NH₄MnPO₄·H₂O (Pnma) was studied in r2SCAN+U+rVV10, where its hole effective mass along b equals 3.1 m_0 and its hole effective mass along [001] equals 34 m_0.
Within r2SCAN+rVV10, C20H26N4O6 (P-1) is found to have a hole effective mass along [11̄0] of 19 m_0.
HfGeVO₆ (P4₂nm) was studied in r2SCAN+U, where its effective hole mass parallel to the ab plane equals 11 m_0 and its hole effective mass along [001] equals 4.3 m_0.
Within r2SCAN+rVV10, C₁₆H₁₈Cl₂O₂Sn (P1̄) is found to have an effective mass of holes at 7° to the ab-plane normal of 6.1 m_0, a hole effective mass at 8° from the normal to the ac plane of 18 m_0 and an effective hole mass along a direction 7° from the a axis of 30 m_0.